Crystal & Space group & Case & Functional & Remark & E$_{f}$ [eV] \\
\hline
H$_{5}$La$_{2}$ & I4$_{1}$/amd, no. 141 & neutral hydrogen vacancy defect (12-fold site), 28-atom supercell, La-rich conditions & DFT (LDA) & doubtful: it includes the strain energy of another functional's geometry & -0.43 \\
GeSi & P3m1, no. 156 & neutral interstitial hydrogen atom, 32-atom supercell, Ge-rich conditions & DFT (LDA) & doubtful: it includes the strain energy of another functional's geometry & 1.22 \\
PtCuAl3 & P3m1 & neutral Pt vacancy, 30-atom cell, from the pure elements & RPBE & doubtful: it includes the strain energy of another functional's geometry & 2.96 \\
Ga4 S1 Se1 Te2 & P3m1, No. 156 & neutral Ga self-interstitial, 32 atoms per supercell, pure elements as reference & PBEsol+D3 & doubtful & 1.14 \\